[RPBE] C on the Si site at the (113) twin boundary in C54 TiSi2, Γ = 1/0.72 atoms/nm², orthorhombic axes labelled so that a < b < c (remark: not checked against measurements; the fracture surfaces are metastable): Rice-Wang ΔW_sep per solute, most favorable free-surface site on either side of the fracture (< 0 embrittling) = -0.88 eV
[r²SCAN-D4//PBE0-D3(BJ)] gas-phase reaction PH2(OEt) → PH3 + MeCHO (remark: not checked against measurements): molar enthalpy of reaction, Δ_rH_m, at 298 K = 57.4 kJ/mol
[r²SCAN] amorphous In-Ga oxide (In:Ga = 1:5), O atom (bonded to 3 Ga; 3.52 Å from the defect) at an O vacancy holding two H (charge +2; as one H on metal and a hydroxyl; the missing O was bonded to 3 Ga; nearest metals Ga at 2.0 Å, Ga at 2.2 Å, Ga at 2.6 Å, Ga at 3.2 Å and Ga at 3.4 Å) (remark: such values missed their lab check; a learned potential made the glass): C_Q(¹⁷O) = 5.35 MHz, EFG tensor asymmetry = 0.26
[r²SCAN] amorphous multicomponent oxide with In, Ga and Zn cations in a mole ratio of 1:2:1, O atom (bonded to 3 Ga; 3.01 Å from the defect) at interstitial H (charge -1; as H on metal; nearest metals Zn at 1.7 Å, Ga at 1.9 Å, Ga at 2.5 Å, Ga at 2.8 Å and Zn at 3.1 Å) (remark: not checked against measurements; a learned potential made the glass; usually not the lowest form at this charge; includes a lasting rearrangement of the glass; without the cell's charged background, about 0.2 eV higher per unit of positive charge; with the core hole its sign may differ): O 1s BE shift (initial state only) vs. mean O BE of the defect-free film = 0.16 eV, change in the atom's initial-state O 1s binding energy on introducing the defect = -0.08 eV
[PBEsol on r²SCAN geometries] Zr substituted at the Ru position in non-crystalline Ru50Ta50, average over sites (remark: the same calculation in r2SCAN missed its lab check; a learned potential made the glass; some hops differ from the host atom's; only 2 sites gave a value; sites were chosen for an easy hop of the host's atom): activation energy offset from ruthenium self-diffusion by vacancy hopping (migration energy difference minus vacancy binding energy) = -1.04 eV
[optB88-vdW//r²SCAN+rVV10] bare W(110), reaction Mo(PhEt)2 → C16H19Mo* + H* (by C-H scission; Mo(PhEt)2 = bis(ethylbenzene)molybdenum) at a full inhibitor layer of butanethiol (bound by BuSH → C4H9* + S* + ½ H2; 2.7 per nm²), 1.48 nm² cell (remark: not checked against measurements; an unconfirmed saddle; the inhibitors move aside, over an unknown barrier): activation barrier from the adsorbed state = 1.39 eV
[r²SCAN] t-phase (P42/nmc) HfO2 with Gd and Ce dopants on 12.5% and 6.25% of the cation sites and compensating vacancies on 3.12% of the O sublattice, zero stress, one Hf26Gd4Ce2O62 special quasirandom structure (SQS) (remark: not checked against measurements; the tetragonal cell is distorted, and is tetragonal only on average): mean electronic dielectric constant = 4.80
[r²SCAN+rVV10] amorphous SiO2 surface model (OH coverage = 4.1 nm⁻²), loss peak (mostly the bend of OH bonded to Si) in the infrared difference spectrum (after less before, reacting groups only, field normal to the surface, 20 cm-1 line width) of the step O-H* + SiH3(NiPr2) → O-SiH3* + HNiPr2, cell covering 1.5 square nanometres (remark: not checked against measurements; one small patch, and a learned potential made the glass; the product may have lower forms): IR intensity loss per cell (equivalent single line of the same peak height) = 27 km/mol
[optB88-vdW//rev-vdW-DF2] the reaction CH2CHN(CH2)CH2* → CH2CHNCH2* + CH2* on Si-terminated NiSi2(111) (remark: the same calculation in rev-vdW-DF2 missed its lab check): forward activation barrier from the adsorbed reactant = 1.36 eV
[optB88-vdW//rev-vdW-DF2] CH2CH* on the N-terminated ε-TaN(10-11) surface (remark: the same calculation in rev-vdW-DF2 missed its lab check): formation energy relative to CH4(g) and H2(g) = 0.82 eV
[ωB97M-V/C-PCM//B3LYP-D4] the aqueous cleavage of the Si-N bond of Si(SiH3)(NH2)2-NHSiH3 (a cluster model of silicon-rich nitride) by water, 3 further explicit waters, in pure water, associative path (remark: this method missed its lab check): G_rel of the reactant complex (RC) at 25 °C, with the infinitely separated reactants set to zero = 23.2 kJ/mol, G_rel of the 1st TS (forming Si–O bond, 25 °C, zero at separated reactants) = 76.8 kJ/mol, ΔG of the first intermediate (adduct) vs. separated reactants at 25 °C = -0.3 kJ/mol, ΔG‡(TS2, H transfer) measured from the separated reactants at 25 °C = 46.1 kJ/mol, relative Gibbs energy of the adduct INT2 (25 °C, separated reactants as zero) = 39.6 kJ/mol, Gibbs energy of the third reaction intermediate (adduct) minus the summed Gibbs energies of the individual reactants at 25 °C = 27.9 kJ/mol
[HSE06 ΔSCF on r²SCAN+rVV10 geometries] am-HfO2 with a surface OH concentration of 6.7 per nm², F atom (bonded to H; accepting an H bond from O) of intact adsorbed HF, adsorbed at a surface density of 0.84 × 10¹⁴ per cm² (remark: its lab check passed, but had no case like this; one small patch, and a learned potential made the glass; partly dissociated, with a bond stretched by over 18%; at best metastable, as a reacted form is lower): F 1s binding energy (referenced to the vacuum level of the adsorbate-free surface, calibrated to one measured line) = 689.19 eV
[RPBE + a Boltzmann size-effect model] AlB2-type B2Mg [P6/mmm], no grain boundaries, completely diffuse surface scattering, orientation average (remark: not checked against measurements; its bulk resistivity comes from a calculation that missed its lab check): resistivity of a 5 nm wide square wire at 295 K = 25.8 μΩ·cm, resistivity of a 10 nm wide square wire at 295 K = 16.4 μΩ·cm, resistivity of a 20 nm wide square wire at 295 K = 11.4 μΩ·cm, resistivity of a 50 nm wide square wire at 295 K = 8.41 μΩ·cm
[r²SCAN+rVV10] (0001)-cut slab of B4 (wurtzite, P63mc) AlN with 6 cationic layers and vacuum on both sides, (2×2) cell, NH2⁻(ads) on the (+) face, H⁺(ads) on the (−) face, 2 of each per 33 Å² (remark: not checked against measurements; includes the effect of the field from its faces' net charge): excess normal force per unit width per face along the 6.20 Å cell edge (positive in tension) = -2.89 N/m, surface excess stress per side of the slab, at right angles to the 6.20 Å cell axis (negative if compressive) = -4.56 N/m, magnitude of the shear component of the excess stress per face along the 6.20 Å axis = 0.03 N/m
[transition-state theory on rev-vdW-DF2//r²SCAN+rVV10] a-WO3 with 4.1 OH/nm² (W native oxide model), reaction RuCp2 → Ru(C5H5)* + C5H5* (RuCp2 = bis(cyclopentadienyl)ruthenium), surface cell area 1.46 nm², p = 10 Pa (remark: this method missed its lab check on sticking probabilities; an upper limit; from a constrained structure, not a true saddle; one patch of a glass that a learned potential made; the product can fall back, so it assumes a further step that takes 1 s; with estimated vibrations): log10 of the site-normalised net rate (s⁻¹) at 150 °C, parallel reactions not considered = -35.3, log10 of the site-normalised net rate (s⁻¹) at 250 °C, parallel reactions not considered = -31.1, log10 of the site-normalised net rate (s⁻¹) at 350 °C, parallel reactions not considered = -28.1, log10 of the site-normalised net rate (s⁻¹) at 450 °C, parallel reactions not considered = -26.0
[HSE] O-deficient, Be-doped monoclinic HfO2 (P21/c), 3.12% of cation sites holding Be and 1.56% of O sites empty for charge neutrality, zero stress, one Hf31BeO63 special quasirandom structure (SQS) (remark: not checked against measurements): mean electronic dielectric constant = 4.20
[r²SCAN-D4//ωB97X-D3(BJ)] gas-phase dissociative electron attachment e⁻ + SnMe3(NMe2) → SnMe3⁻ + NMe2 (remark: not checked against measurements): 0 K thermochemical threshold energy = 0.91 eV
[PBE0-D3(BJ)//ωB97X-D3(BJ)] gas-phase dissociation Rh(iPr-amd)(CO) → Rh(iPr-amd) + CO, iPr-amd: N,N'-diisopropylacetamidinato (remark: not checked against measurements; a ground state's spin is unsure): bond dissociation energy D_0 = 2.52 eV
[LAK on r²SCAN geometries] amorphous multicomponent oxide with In, Ga and Zn cations in a mole ratio of 1:1:2, O atom (neighbours Ga at 1.82 Å (which has 3 O), Zn at 1.92 Å (4 O), In at 2.14 Å (6 O); 2.72 Å from the defect) at an O vacancy (charge +1; the missing O was bonded to 1 Ga and 3 Zn; nearest metals Ga at 1.6 Å, Zn at 2.0 Å, Zn at 2.1 Å, Zn at 2.3 Å and Zn at 3.3 Å) (remark: a learned potential made the glass; this form is never the stable one in HSE06): local s spin magnetization inside the PAW sphere = 0.005 electrons, p spin population ρp inside the atom's PAW sphere = 0.061 electrons
[dielectric-dependent range-separated hybrid r²SCAN] an adatom of Ni on free-standing monolayer 1T-SnSe2: stable charge state at midgap Fermi level = 1 e, most positive stable charge state = 1 e, smallest stable q (signed) = 0.00 e
[r²SCAN+rVV10] otherwise H-terminated Si(110), loss peak (mostly the Si-H stretch of SiH bonded to three Si) in the infrared difference spectrum (after less before, reacting groups only, field normal to the surface, 20 cm-1 line width) of the step Cl* + H* → HCl(g) (at two bonded surface atoms (Si-Cl and Ge-H)), cell covering 1.3 square nanometres (remark: the product may have lower forms): harmonic frequency = 2177 cm-1
[GGA-PBEsol] Ag [Fm-3m], Re on Ag's site (remark: this method missed its lab check): isotropic elastic dipole (positive for lattice expansion) = -1.9 eV
[r²SCAN-D4//ωB97X-D3(BJ)] gas-phase dissociation InMe2Ph → InMePh + CH3 (remark: not checked against measurements): bond dissociation energy D_0 = 2.45 eV
[PBE0-D3(BJ)/SMD//B3LYP-D4 with 12 explicit outer waters] the aqueous half-reaction [VOF(OH)(H2O)3]⁺ + H⁺ + e⁻ ⇌ [VOF(H2O)4]⁺ (remark: the method's mean absolute error on like measurements is 0.19 V): standard redox potential (vs. SHE) = 1.29 V
[binary-encounter-Bethe (BEB) theory on Hartree-Fock orbitals with an ωB97M-V threshold] gaseous NiHBr, name: bromohydridonickel (remark: not checked against measurements; Hartree-Fock's electronic state may differ from DFT's): total electron-impact ionization cross section Q_ion(12 eV) = 0.522 Å², total electron-impact ionization cross section Q_ion(15 eV) = 1.89 Å², total electron-impact ionization cross section Q_ion(20 eV) = 3.79 Å², total electron-impact ionization cross section Q_ion(30 eV) = 6.03 Å², total electron-impact ionization cross section Q_ion(50 eV) = 7.57 Å², total electron-impact ionization cross section Q_ion(70 eV) = 7.73 Å²
[HSE06 ΔSCF on r²SCAN geometries] GaInO4Zn [P2/m], V_O–V_O, Ga and Zn ordered in rows, charge +2, on the O site with 1 Zn at 1.98 Å and 3 In at 2.15 to 2.17 Å, atom: O with 2 Ga at 1.89 to 1.93 Å and 2 Zn at 2.04 to 2.09 Å, 4.3 Å from the defect (remark: such values missed their lab check): O 1s core-level shift relative to the same site in the perfect crystal = 0.99 eV, O 1s core-level binding energy shift relative to the average over O sites in the perfect crystal = 1.27 eV
[r²SCAN+rVV10] SiH3(NMe2) adsorbed on bare monoclinic ZrO2(-111), molecular adsorption, coverage 0.75 nm⁻² (remark: not checked against measurements): ΔE_ads (negative means binding) = -1.72 eV
[r²SCAN+rVV10] GaN (0001) face bearing H2O on one in four first-layer Ga atoms and OH on all the others, once it has adsorbed 5.7 HCl/nm², simulation cell with a 1.05 nm² cross-section parallel to the surface (remark: a rebuilt layer, which a real surface needn't reach; the polar slab has an unscreened field; the starting surface has a lower form): mean Bader charge of lifted surface O bonded to 1 H from the added atoms, before modification = -1.26 e, post-modification mean Bader charge, lifted surface O bonded to 1 added H = -1.24 e
[r²SCAN on r²SCAN+rVV10 geometries] am-Al2O3 with a surface OH concentration of 7.2 per nm², C atom (bonded to 3 H and C; 0.8 Å above the adsorbate-free surface's top heavy atom) of intact adsorbed acetylacetone (enol), adsorbed at a surface density of 0.90 × 10¹⁴ per cm² (remark: one small patch, and a learned potential made the glass; the surface is metastable, as it has a lower form): Q_Bader of C (ground state) = 0.04 e, q_Bader(C) with the core hole (hole charge included) = -1.13 e, increase in the adsorbate's Bader electron population with the core hole (an overestimate of the charge transfer) = 0.08
[CCSD(T)//ωB97X-D3(BJ)] gaseous SrF2, name: strontium difluoride (remark: not checked against measurements): ionization energy without geometry relaxation = 11.71 eV, adiabatic ionization energy = 10.68 eV, vertical electron affinity (VEA) = 0.67 eV, adiabatic electron affinity = 0.75 eV, anion VDE = 0.88 eV
[ωB97M-V/SMD//B3LYP-D4] aqueous cleavage of the Si-O bond of Si(CH3)3-OSiH3 (a cluster model of a low-k organosilicate) by water (helped by NH4⁺), with 3 extra water molecules treated explicitly, 1 mol L⁻¹ etchant, direct pathway involving no adduct (remark: this method missed its lab check): gas-phase electronic component of the free-energy barrier at 25 °C = 17.8 kJ/mol, implicit solvation term in ΔG‡ (25 °C) = 48.7 kJ/mol, contribution of the zero-point energy change to the free energy of activation at 25 °C = 1.0 kJ/mol, thermal enthalpy correction to ΔG‡ (excluding ZPE) at 25 °C = -0.5 kJ/mol, entropic contribution (−TΔS‡) to the Gibbs free energy of activation at 25 °C = 53.0 kJ/mol
[ωB97M-V/C-PCM//B3LYP-D4] aqueous cleavage of the Ge-Si bond of GeH-Si at a corner of a ten-atom cage cut from silicon and capped with H, as on a (111) face, with Si elsewhere (a cluster model of SiGe) by HF, with 3 extra water molecules treated explicitly, 1 mol L⁻¹ etchant, direct pathway involving no adduct (remark: this method missed its lab check; the change with temperature is unreliable; ωB97M-V's barriers for Ge and SiGe are far above those from measured etch rates): base-10 logarithm of the per-bond Eyring rate in s⁻¹ at 80 °C and an etchant concentration of 1 mol L⁻¹ = -18.5